DFT results

Q: What does ωB97M-V//r2SCAN+rVV10 give for the reaction O-[C3H9Si]* + InMe3 → O-InMe2* + [C3H9Si]Me (InMe3 = trimethylindium) at a full inhibitor layer of (dimethylamino)trimethylsilane (bound by SiMe3(NMe2) + H* → SiC3H9* + C2H7N; 2.8 per nm²), less one molecule per cell, on amorphous SiO2 surface with an OH density of 4.1 nm⁻² (surface cell area 1.45 nm²) (remark: not checked against measurements; one patch of a glass that a learned potential made; the slab has a lower form)?
A: The transition-state energy (relative to the separated reactants) is 1.41 eV, the activation barrier (from the adsorbed state) is 2.15 eV, the reaction energy (from the separated reactants to the adsorbed products) is -0.46 eV and the reaction energy (from the separated reactants to the separated products) is 0.15 eV.

Task: estimate the optB88-vdW//r2SCAN+rVV10 result for the reaction Ru(chd)(CO)3 → Ru(chd)(CO)2* + CO* (Ru(chd)(CO)3 = tricarbonyl(1,3-cyclohexadiene)ruthenium) at a full inhibitor layer of bis(dimethylamino)dimethylsilane (bound by SiMe2(NMe2)2 → SiC6H17N2* + ½ H2; 1.9 per nm²) on bare Ru(0001) (1.57 nm² cell) (remark: not checked against measurements; the inhibitors move aside, over an unknown barrier; the top may be a constrained point on the way into the layer).
Answer: transition-state energy (relative to the separated reactants) 0.16 eV and shift of the transition-state energy by the inhibitor (inhibited less uninhibited surface, each at its best site) 3.39 eV